{"compound": "barium strontium copper oxide BaSrCu₄O₄", "space_group": "I4̄m2, #119", "method": "PBEsol0", "remark": "doubtful: it includes the strain energy of another functional's geometry", "E_mix (ref. BaCu₂O₂ and SrCu₂O₂, both I41/amd) [meV per atom]": 8.665}